First-principles data

r2SCAN gives ordered BaSe0.25Te0.75 (Pmmm, #47) (pressure: 4.5 GPa) a lowest optical phonon frequency at Γ (imaginary shown as negative) of 39.87 cm⁻¹, an average ε∞ of 5.599 and a direction-averaged n(0) of 2.366.
r2SCAN gives ordered GaP0.8Sb0.2 (Cm, #8) a lowest optical phonon frequency at Γ (imaginary shown as negative) of 63.10 cm⁻¹.
PET-OMat-S (machine-learned potential) gives ZrRuCu2 (P4/mmm, #123) a lowest optical phonon frequency at Γ (imaginary shown as negative) of 151.4 cm⁻¹.
PBEsol predicts that Ge5Sn (I-4m2) has a lowest optical phonon frequency at Γ (imaginary shown as negative) of 54.82 cm⁻¹, a mean phonon thermal conductivity κph at a temperature of 300 K of 22.49 W m⁻¹ K⁻¹, a κph(300 K) perpendicular to the c axis of 24.29 W m⁻¹ K⁻¹, a c-axis component of the lattice thermal conductivity tensor at 300 K of 18.88 W m⁻¹ K⁻¹ and an average lattice thermal conductivity of the isotopically pure crystal at 300 K of 24.31 W m⁻¹ K⁻¹.